First-principles data

With rVV10, we obtain for a sheet of HgVO3 in P-1 (1 layer) a VBM depth below vacuum of 7.92 eV.